At the r²SCAN+rVV10 shifted to the HSE06 gap level, C13H8AuN3S2 (#5) shows a direct absorption edge (α = 1 μm⁻¹) of 3.14 eV, a theoretical offset of the absorption onset above the band gap of 0.05 eV, a direct absorption edge (α = 10 μm⁻¹) of 3.59 eV, a direct absorption coefficient at 589 nm of 0.00 per μm and a maximum theoretical PV efficiency for a 0.5-micrometer-thick absorber (direct absorption only) of 2.9 %.

According to r²SCAN+rVV10 shifted to the HSE06 gap, C4H8N2O6U (#15) has a direct absorption edge (α = 1 μm⁻¹) of 3.17 eV, a theoretical offset of the absorption onset above the band gap of 0.00 eV, a direct absorption edge (α = 10 μm⁻¹) of 3.27 eV, a direct absorption coefficient at 589 nm of 0.00 per μm and a maximum theoretical PV efficiency for a 0.5-micrometer-thick absorber (direct absorption only) of 2.9 %.

According to r²SCAN+rVV10 shifted to the HSE06 gap, C14H16N2S4 (C2/c) has a direct absorption edge (α = 1 μm⁻¹) of 4.55 eV, a theoretical offset of the absorption onset above the band gap of 0.17 eV, a direct absorption edge (α = 10 μm⁻¹) of 4.90 eV, a direct absorption coefficient at 589 nm of 0.00 per μm and a maximum theoretical PV efficiency for a 0.5-micrometer-thick absorber (direct absorption only) of 0.0 %.

At the r²SCAN shifted to the HSE06 gap level, CsGa2H3P2O10 (#14) shows a direct absorption edge (α = 1 μm⁻¹) of 7.43 eV, a theoretical offset of the absorption onset above the band gap of 0.89 eV, a direct absorption edge (α = 10 μm⁻¹) of 8.30 eV, a direct absorption coefficient at 589 nm of 0.00 per μm and a maximum theoretical PV efficiency for a 0.5-micrometer-thick absorber (direct absorption only) of 0.0 %.

At the r²SCAN+rVV10 shifted to the HSE06 gap level, TlAg2YBr6 (#146) shows a direct absorption edge (α = 1 μm⁻¹) of 4.18 eV, a theoretical offset of the absorption onset above the band gap of 0.63 eV, a direct absorption edge (α = 10 μm⁻¹) of 4.37 eV, a direct absorption coefficient at 589 nm of 0.00 per μm and a maximum theoretical PV efficiency for a 0.5-micrometer-thick absorber (direct absorption only) of 0.1 %.

At the r²SCAN+rVV10 shifted to the HSE06 gap level, C5H6ClN3 (#14) shows a direct absorption edge (α = 1 μm⁻¹) of 4.23 eV, a theoretical offset of the absorption onset above the band gap of 0.01 eV, a direct absorption edge (α = 10 μm⁻¹) of 4.28 eV, a direct absorption coefficient at 589 nm of 0.00 per μm and a maximum theoretical PV efficiency for a 0.5-micrometer-thick absorber (direct absorption only) of 0.0 %.

According to r²SCAN+rVV10 shifted to the HSE06 gap, C2H7NaO4S2 (#33) has a direct absorption edge (α = 1 μm⁻¹) of 5.76 eV, a theoretical offset of the absorption onset above the band gap of 0.00 eV, a direct absorption edge (α = 10 μm⁻¹) of 6.31 eV, a direct absorption coefficient at 589 nm of 0.00 per μm and a maximum theoretical PV efficiency for a 0.5-micrometer-thick absorber (direct absorption only) of 0.0 %.

According to r²SCAN+U shifted to the HSE06 gap, BaBi2CoO2(PO4)2 (#14) has a direct absorption edge (α = 1 μm⁻¹) of 4.34 eV, a theoretical offset of the absorption onset above the band gap of 0.22 eV, a direct absorption edge (α = 10 μm⁻¹) of 5.32 eV, a direct absorption coefficient at 589 nm of 0.00 per μm and a maximum theoretical PV efficiency for a 0.5-micrometer-thick absorber (direct absorption only) of 0.0 %.

At the r²SCAN shifted to the HSE06 gap level, CsK2ReO4 (#82) shows a direct absorption edge (α = 1 μm⁻¹) of 3.43 eV, a theoretical offset of the absorption onset above the band gap of 0.07 eV, a direct absorption edge (α = 10 μm⁻¹) of 4.72 eV, a direct absorption coefficient at 589 nm of 0.00 per μm and a maximum theoretical PV efficiency for a 0.5-micrometer-thick absorber (direct absorption only) of 1.5 %.

According to r²SCAN+rVV10 shifted to the HSE06 gap, K2AgYCl6 (#14) has a direct absorption edge (α = 1 μm⁻¹) of 5.49 eV, a theoretical offset of the absorption onset above the band gap of 0.28 eV, a direct absorption edge (α = 10 μm⁻¹) of 5.63 eV, a direct absorption coefficient at 589 nm of 0.00 per μm and a maximum theoretical PV efficiency for a 0.5-micrometer-thick absorber (direct absorption only) of 0.0 %.

According to r²SCAN+rVV10 shifted to the HSE06 gap, C11H6F5NO2 (#2) has a direct absorption edge (α = 1 μm⁻¹) of 3.73 eV, a theoretical offset of the absorption onset above the band gap of 0.19 eV, a direct absorption edge (α = 10 μm⁻¹) of 3.79 eV, a direct absorption coefficient at 589 nm of 0.00 per μm and a maximum theoretical PV efficiency for a 0.5-micrometer-thick absorber (direct absorption only) of 0.6 %.

At the r²SCAN+U shifted to the HSE06 gap level, RbCuFe(PO4)2 (P21/c) shows a direct absorption edge (α = 1 μm⁻¹) of 3.85 eV, a theoretical offset of the absorption onset above the band gap of 0.01 eV, a direct absorption edge (α = 10 μm⁻¹) of 4.16 eV, a direct absorption coefficient at 589 nm of 0.00 per μm and a maximum theoretical PV efficiency for a 0.5-micrometer-thick absorber (direct absorption only) of 0.1 %.